First-principles data

TASK on r²SCAN geometries run on P-4m2 phase of InAlP2 in which beryllium substitutes for 12.5% of the aluminum atoms (1.4×10²¹ dopants per cm³), ordered alloy, periodic array of neutral dopants, at the undoped r2SCAN lattice, no spin-orbit coupling (remark: not checked against measurements) finished: Fermi level position below the valence band maximum of the undoped host at the same hole concentration with a jellium background = 0.303 eV
TASK on r²SCAN geometries run on mercury-doped InP (F-43m) with a dopant concentration of 6.1×10²⁰ atoms/cm³ (3.12% of the indium replaced), periodic array of neutral dopants, at the undoped r2SCAN+rVV10 lattice, no spin-orbit coupling (remark: not checked against measurements) finished: Fermi level position below the valence band maximum of the undoped host at the same hole concentration with a jellium background = 0.182 eV
LAK on r²SCAN geometries run on tin-doped GaSb (F-43m) with a dopant concentration of 5.5×10²⁰ atoms/cm³ (3.12% of the antimony replaced), periodic array of neutral dopants, at the undoped r2SCAN+rVV10 lattice, no spin-orbit coupling (remark: not checked against measurements) finished: energy difference between the valence band edge and the Fermi level (E_v − E_F) = 0.247 eV, distance of the Fermi level below the bottom of the conduction band = 0.976 eV
TASK on r²SCAN+rVV10 geometries run on 2H-WSe2 (P63/mmc) with Sb on 2.08% of the Se sites (6.7×10²⁰ cm⁻³), bulk layered crystal, periodic array of neutral dopants, at the undoped r2SCAN+rVV10 lattice, no spin-orbit coupling (remark: not checked against measurements; the sampled k-points may miss some valleys) finished: energy difference between the valence band edge and the Fermi level (E_v − E_F) = 0.244 eV, distance of the Fermi level below the bottom of the conduction band = 1.587 eV